Computed values

According to strained cells' levels (r2SCAN, without spin-orbit coupling), CdP in Pbca, #61 (temperature: 900, bands: hse06, carriers: electrons, doping: 19) has a conduction-band deformation potential of 2.7 eV.

At the strained cells' levels (r2SCAN, without spin-orbit coupling) level, Lu2Mo4O15 in P21/c shows a conduction-band deformation potential of 1.0 eV.

At the strained cells' levels (r2SCAN, without spin-orbit coupling) level, GaPON2 in P2_1, #4 (temperature: 300, bands: hse06, carriers: electrons, doping: 19) shows a conduction-band deformation potential of 4.4 eV.

At the strained cells' levels (r2SCAN, without spin-orbit coupling) level, PbZrS3 in Pnma, #62 (temperature: 600, bands: hse06, carriers: electrons, doping: 19) shows a conduction-band deformation potential of 1.6 eV.

According to strained cells' levels (r2SCAN, without spin-orbit coupling), AgAu3O6 in P1, #1 (temperature: 900, bands: hse06, carriers: electrons, doping: 19) has a conduction-band deformation potential of 3.3 eV.

According to strained cells' levels (r2SCAN, without spin-orbit coupling), HgAl2GeAs4 in I-42m, #121 (temperature: 600, bands: hse06, carriers: electrons, doping: 19) has a conduction-band deformation potential of 6.7 eV.

According to strained cells' levels (r2SCAN, without spin-orbit coupling), PbSnS2 in P2_1/c, #14 (temperature: 600, bands: hse06, carriers: electrons, doping: 19) has a conduction-band deformation potential of 2.2 eV.

According to strained cells' levels (r2SCAN, without spin-orbit coupling), sulvanite-type Cu3TaTe4 (temperature: 300, bands: hse06, carriers: electrons, doping: 19) has a conduction-band deformation potential of 2.1 eV.

At the strained cells' levels (r2SCAN, without spin-orbit coupling) level, sulvanite-type Cu3VTe4 (temperature: 300, bands: hse06, carriers: electrons, doping: 19) shows a conduction-band deformation potential of 1.2 eV.

At the strained cells' levels (r2SCAN, without spin-orbit coupling) level, BaCu2O2 in I4_1/amd, #141 (temperature: 900, bands: hse06, carriers: electrons, doping: 19) shows a conduction-band deformation potential of 2.0 eV.

At the strained cells' levels (r2SCAN, without spin-orbit coupling) level, Th3As4 in I-43d (temperature: 600, bands: hse06, carriers: electrons, doping: 19) shows a conduction-band deformation potential of 3.5 eV.

At the strained cells' levels (r2SCAN, without spin-orbit coupling) level, KSnSb in P3m1, #156 (temperature: 600, bands: hse06, carriers: electrons, doping: 19) shows a conduction-band deformation potential of 1.8 eV.

According to strained cells' levels (r2SCAN, without spin-orbit coupling), ZnAl2SnAs4 in I-4, #82 (temperature: 300, bands: hse06, carriers: electrons, doping: 19) has a conduction-band deformation potential of 3.7 eV.

At the strained cells' levels (r2SCAN, without spin-orbit coupling) level, BiInSi2Te6 in R3, #146 (temperature: 900, bands: hse06, carriers: electrons, doping: 19) shows a conduction-band deformation potential of 0.9 eV.

According to strained cells' levels (r2SCAN, without spin-orbit coupling), SnTe in Pnma, #62 (temperature: 600, bands: hse06, carriers: electrons, doping: 19) has a conduction-band deformation potential of 4.4 eV.

At the strained cells' levels (r2SCAN, without spin-orbit coupling) level, PtI2 in Pnnm (temperature: 600, bands: hse06, carriers: electrons, doping: 19) shows a conduction-band deformation potential of 0.5 eV.

According to strained cells' levels (r2SCAN, without spin-orbit coupling), Zn2Te3O8 in C2/c (temperature: 900, bands: hse06, carriers: electrons, doping: 19) has a conduction-band deformation potential of 1.6 eV.

At the strained cells' levels (r2SCAN, without spin-orbit coupling) level, Tl3AsS3 in R3m (temperature: 600, bands: hse06, carriers: electrons, doping: 19) shows a conduction-band deformation potential of 2.0 eV.

At the strained cells' levels (r2SCAN, without spin-orbit coupling) level, Ag2ZnSiTe4 in I-4, #82 (temperature: 300, bands: hse06, carriers: electrons, doping: 19) shows a conduction-band deformation potential of 5.1 eV.

According to strained cells' levels (r2SCAN, without spin-orbit coupling), ScInSe2 in R-3m, #166 (temperature: 300, bands: hse06, carriers: electrons, doping: 19) has a conduction-band deformation potential of 1.6 eV.

At the strained cells' levels (r2SCAN, without spin-orbit coupling) level, Ba4PdP2 in I-42d (temperature: 600, bands: hse06, carriers: electrons, doping: 19) shows a conduction-band deformation potential of 2.2 eV.

According to strained cells' levels (r2SCAN, without spin-orbit coupling), HgW2Se4 in P-3m1 (temperature: 600, bands: hse06, carriers: electrons, doping: 19) has a conduction-band deformation potential of 1.9 eV.

At the strained cells' levels (r2SCAN, without spin-orbit coupling) level, AlPTe4 in P-42c, #112 (temperature: 900, bands: hse06, carriers: electrons, doping: 19) shows a conduction-band deformation potential of 2.6 eV.

According to strained cells' levels (r2SCAN, without spin-orbit coupling), Cs2Zn3Se4 in Ibam (temperature: 900, bands: hse06, carriers: electrons, doping: 19) has a conduction-band deformation potential of 3.6 eV.

At the strained cells' levels (r2SCAN, without spin-orbit coupling) level, MoO3 in R-3, #148 (temperature: 900, bands: hse06, carriers: electrons, doping: 19) shows a conduction-band deformation potential of 0.8 eV.

According to strained cells' levels (r2SCAN, without spin-orbit coupling), AgCuBeSnTe4 in I-4 (temperature: 600, bands: hse06, carriers: electrons, doping: 19) has a conduction-band deformation potential of 3.7 eV.

At the strained cells' levels (r2SCAN, without spin-orbit coupling) level, Sn3SeS2 in Pnma (temperature: 900, bands: hse06, carriers: electrons, doping: 19) shows a conduction-band deformation potential of 1.6 eV.

At the strained cells' levels (r2SCAN, without spin-orbit coupling) level, TlInS2 in R-3m (temperature: 600, bands: hse06, carriers: electrons, doping: 19) shows a conduction-band deformation potential of 2.2 eV.

At the strained cells' levels (r2SCAN, without spin-orbit coupling) level, ordered Mg0.25Cd0.75Te2 in R-3, #148 (temperature: 900, bands: hse06, carriers: electrons, doping: 19) shows a conduction-band deformation potential of 1.3 eV.

At the strained cells' levels (r2SCAN, without spin-orbit coupling) level, CdGeO3 perovskite (temperature: 300, bands: hse06, carriers: electrons, doping: 19) shows a conduction-band deformation potential of 10.5 eV.

According to strained cells' levels (r2SCAN, without spin-orbit coupling), InGaTeSe in R3m, #160 (temperature: 300, bands: hse06, carriers: electrons, doping: 19) has a conduction-band deformation potential of 2.5 eV.

At the strained cells' levels (r2SCAN, without spin-orbit coupling) level, Ag2CdSiTe4 in I-42m (temperature: 600, bands: hse06, carriers: electrons, doping: 19) shows a conduction-band deformation potential of 5.3 eV.